DFT results

Al3Ir [P6_3/mmc], isolated [2-1-10] wire in vacuum, 0.85 nm in diameter,, 16 atoms per unit cell, composition Al12Ir4 by r2SCAN (remark: partly reconstructed from the ideal cut) => mean change in bond length after relaxation, relative to the as-cut structure -2.5 %, maximum internuclear distance across the wire 7.5 Å
Ti [P6_3/mmc], isolated [10-10] wire in vacuum, 0.42 nm in diameter,, 4 atoms/cell by r2SCAN (remark: magnetic here, unlike the bulk, perhaps spuriously) => mean change in bond length after relaxation, relative to the as-cut structure -2.6 %, maximum internuclear distance across the wire 2.3 Å